formula	symmetry	system	observed	functional	remark	result
ZrSiO4	#141	(110) plane strained biaxially by +4.5%, remaining dimensions unchanged	unstrained ZrSiO4 (zircon, I41/amd): electronic permittivity 3.84 (at optical frequencies, approximate), refractive index 1.92 (at 589 nm, 293 K)	r2SCAN	-	lowest zone-center optical phonon frequency (negative if imaginary) 145.8 cm-1; average high-frequency dielectric constant 3.989; orientationally averaged refractive index in the long-wavelength limit 1.997
In3BAs3Sb	#25	-	-	r2SCAN	-	lowest zone-center optical phonon frequency (negative if imaginary) 33.93 cm-1
MnAl	Pm-3m	+0.8% biaxial strain in the (110) plane	-	r2SCAN	-	lowest zone-center optical phonon frequency (negative if imaginary) 294.8 cm-1
Li2SrSiTe4	#121	+0.8% biaxial strain parallel to (001)	-	HSE06	-	lowest zone-center optical phonon frequency (negative if imaginary) 51.52 cm-1
intermetallic ZrPtGa	#194	uniaxial [11-20] strain of +1.5%	-	HSE06	-	lowest zone-center optical phonon frequency (negative if imaginary) 54.97 cm-1
potassium lithium thorium oxide K2Li2ThO4	#12	-0.75% biaxial strain parallel to (001)	-	r2SCAN	-	lowest zone-center optical phonon frequency (negative if imaginary) 90.78 cm-1; average high-frequency dielectric constant 3.035; orientationally averaged refractive index in the long-wavelength limit 1.742
VTiGe2Si2	#22	-	-	PBEsol	-	lowest zone-center optical phonon frequency (negative if imaginary) 126.6 cm-1; electron-phonon coupling constant λ 0.214; 300 K electron mean free path 13.36 nm
B1 BaO	-	-0.5% biaxial strain parallel to (001)	-	PBEsol	doubtful: two programs disagree under PBEsol	lowest zone-center optical phonon frequency (negative if imaginary) 77.29 cm-1
Bi2AsN	P4/mmm	on the lattice of Y2AsN	-	PET-OMat-S (machine-learned potential)	-	lowest zone-center optical phonon frequency (negative if imaginary) -240.9 cm-1
SnGe5Si2	#35	+3% biaxial strain parallel to (001)	-	PET-OMat-S (machine-learned potential)	-	lowest zone-center optical phonon frequency (negative if imaginary) 67.68 cm-1
BaCaBiF	P4/nmm	-	-	PBEsol	-	lowest zone-center optical phonon frequency (negative if imaginary) 42.57 cm-1
intermetallic Ta2Al	#194	-	-	HSE06	-	lowest zone-center optical phonon frequency (negative if imaginary) 54.84 cm-1